Simulation summary

## Li2Sc2Hf3N6 (No. 166)
r2SCAN results
E_f: -1.81 eV per atom

## K2NaAs (No. 63)
HSE06 results
E_f: -0.37 eV per atom

## Fe4Sn2B (No. 140)
r2SCAN results
E_f: 0.00 eV per atom

## BaTiSiO5 (No. 15)
HSE06 results
E_f: -3.09 eV per atom

## 3R-CuRhO2
r2SCAN results
E_f: -0.80 eV per atom

## CaZr3N4 (No. 221)
r2SCAN results
E_f: -1.80 eV per atom

## Co2CuIn7 (I4/mmm)
r2SCAN+rVV10 results
E_f: 0.00 eV per atom

## Ni6Cu3Ga2Si (No. 164)
r2SCAN results
E_f: -0.27 eV per atom

## Cu3WAsSe3 (No. 35), treated as non-magnetic
r2SCAN results
E_f: -0.25 eV per atom

## WCoP (No. 62)
r2SCAN results
E_f: -0.37 eV per atom

## Nb2Si3Te (No. 99)
r2SCAN results
E_f: -0.46 eV per atom

## In3GaSnSe3S (Pa-3)
r2SCAN+rVV10 results
E_f: -0.60 eV per atom